Calculations on an ordered monolayer of the carboxylic acid C13H26O2 (R-COOH → RCOO* + H*, R = dodecyl, H* on a surface anion) on bare (0001)-oriented α-Al2O3 substrate (packing density 5.11 molecules/nm², 1 per supercell) with rev-vdW-DF2 (remark: this kind of calculation missed its lab check; such changes were mostly too negative) yield a vacuum level shift ΔE_vac on coating, excluding band bending of -0.49 eV. With BEEF-vdW on rev-vdW-DF2 geometries, we obtain for an ordered monolayer of the carboxylic acid C11H5F17O2 (R-COOH → RCOO* + ½ H2, R = 1H,1H,2H,2H-perfluorodecyl) on bare Cu(100) (3.16 molecules per nm², 1 per cell) (remark: this kind of calculation missed its lab check; such changes were mostly too negative) a WF shift vs. uncoated substrate of 0.77 eV. Calculations on an ordered monolayer of the amine C18H39N (R-NH2 → RNH2*, R = octadecyl) on pristine Mo(110) (packing density 4.09 molecules/nm², 2 per supercell) with BEEF-vdW on rev-vdW-DF2 geometries (remark: this kind of calculation missed its lab check; such changes were mostly too negative) yield a WF shift vs. uncoated substrate of -2.47 eV. With r2SCAN+rVV10 on rev-vdW-DF2 geometries, we obtain for an ordered monolayer of the phosphonic acid C12H11O3P (R-PO(OH)2 → RPO3H* + H*, R = biphenyl-4-yl, H* on a surface anion) on clean (001) surface of monoclinic HfO2 (packing density 3.79 molecules/nm², 2 per supercell) (remark: this kind of calculation missed its lab check; such changes were mostly too negative; includes a rearrangement of the surface) a vacuum level shift ΔE_vac on coating, excluding band bending of -1.90 eV.